initially bare tetragonal SrTiO3(001), TiO2-ended, after adsorbing 2.5 HCl per nm² (1.21 nm² cell) was studied in r2SCAN+rVV10, where its mean Bader charge before the modification (surface O bonded to 1 H of the added atoms) equals -1.25 e, its mean Bader charge after the modification (surface O bonded to 1 H of the added atoms) equals -1.30 e, its mean length of the intact back bonds to Sr, Ti before the modification (surface O bonded to 1 H of the added atoms) equals 2.312 Å and its mean length of the intact back bonds to Sr, Ti after the modification (surface O bonded to 1 H of the added atoms) equals 2.558 Å.
4H-SiC(000$\bar{1}$) with each top C singly capped by H, 3.1 H per nm² of which are replaced by Cl (0.98 nm² cell) was studied in r2SCAN+rVV10 (remark: on the hexagonally stacked one of this polytype's two terraces), where its mean Bader charge before the modification (surface C bonded to 1 Cl of the added atoms) equals -2.19 e, its mean Bader charge after the modification (surface C bonded to 1 Cl of the added atoms) equals -1.94 e, its mean length of the intact back bonds to Si before the modification (surface C bonded to 1 Cl of the added atoms) equals 1.873 Å and its mean length of the intact back bonds to Si after the modification (surface C bonded to 1 Cl of the added atoms) equals 1.885 Å.
α-quartz SiO$_{2}$(0001), 9.7 geminal silanols/nm², after 9.7 OH/nm² were exchanged for Cl (1.44 nm² cell) was studied in r2SCAN+rVV10 (remark: a rebuilt layer, which a real surface needn't reach), where its mean Bader charge before the modification (lifted surface Si bonded to 2 Cl of the added atoms) equals 3.35 e, its mean Bader charge after the modification (lifted surface Si bonded to 2 Cl of the added atoms) equals 3.22 e, its mean length of the intact back bonds to O before the modification (lifted surface Si bonded to 2 Cl of the added atoms) equals 1.614 Å and its mean length of the intact back bonds to O after the modification (lifted surface Si bonded to 2 Cl of the added atoms) equals 1.610 Å.
initially bare InP(110), after adsorbing 16.3 O per nm² (1.47 nm² cell) was studied in r2SCAN+rVV10 (remark: a rebuilt layer, which a real surface needn't reach), where its mean Bader charge before the modification (lifted surface P bonded to 4 O of the added atoms) equals -0.82 e and its mean Bader charge after the modification (lifted surface P bonded to 4 O of the added atoms) equals 3.88 e.
initially bare W(110), after adsorbing 4.7 S per nm² (0.85 nm² cell) was studied in r2SCAN+rVV10, where its mean Bader charge before the modification (surface W bonded to 1 S of the added atoms) equals -0.07 e, its mean Bader charge after the modification (surface W bonded to 1 S of the added atoms) equals 0.20 e, its mean length of the intact back bonds to W before the modification (surface W bonded to 1 S of the added atoms) equals 2.717 Å and its mean length of the intact back bonds to W after the modification (surface W bonded to 1 S of the added atoms) equals 2.723 Å.
Within r2SCAN+rVV10, a rearranged configuration of clean monoclinic ZrO$_{2}$(001) after HBr adsorption at 0.9 molecules/nm² (1.07 nm² cell) is found to have a mean Bader charge before the modification (surface Zr bonded to 1 Br of the added atoms) of 2.62 e, a mean Bader charge after the modification (surface Zr bonded to 1 Br of the added atoms) of 2.62 e, a mean length of the intact back bonds to O before the modification (surface Zr bonded to 1 Br of the added atoms) of 2.099 Å and a mean length of the intact back bonds to O after the modification (surface Zr bonded to 1 Br of the added atoms) of 2.139 Å.
Within r2SCAN+rVV10, initially bare monoclinic WO3(001), after adsorbing 0.9 HBr per nm² (1.08 nm² cell) is found to have a mean Bader charge before the modification (surface W bonded to 1 Br of the added atoms) of 3.13 e, a mean Bader charge after the modification (surface W bonded to 1 Br of the added atoms) of 3.10 e, a mean length of the intact back bonds to O before the modification (surface W bonded to 1 Br of the added atoms) of 1.851 Å and a mean length of the intact back bonds to O after the modification (surface W bonded to 1 Br of the added atoms) of 1.879 Å.
initially unpassivated silicon (111), 2×2 adatom model with rest atoms, after adsorbing 2.6 fluorine atoms per nm² (1.53 nm² cell) was studied in r2SCAN+rVV10 (remark: a rebuilt layer, which a real surface needn't reach), where its mean Bader charge before the modification (surface Si bonded to 1 F of the added atoms) equals 0.05 e, its mean Bader charge after the modification (surface Si bonded to 1 F of the added atoms) equals 0.88 e, its mean length of the intact back bonds to Si before the modification (surface Si bonded to 1 F of the added atoms) equals 2.392 Å and its mean length of the intact back bonds to Si after the modification (surface Si bonded to 1 F of the added atoms) equals 2.378 Å.
Within r2SCAN+rVV10, the GaN (0001) face bearing NH$_{3}$ on one in four first-layer Ga atoms and NH$_{2}$ on all the others, once it has adsorbed 7.6 HCl/nm² (1.05 nm² cell) (remark: a rebuilt layer, which a real surface needn't reach; the polar slab has an unscreened field) is found to have a mean Bader charge before the modification (surface N bonded to 1 H of the added atoms) of -1.66 e, a mean Bader charge after the modification (surface N bonded to 1 H of the added atoms) of -1.50 e, a mean length of the intact back bonds to Ga before the modification (surface N bonded to 1 H of the added atoms) of 1.943 Å and a mean length of the intact back bonds to Ga after the modification (surface N bonded to 1 H of the added atoms) of 1.948 Å.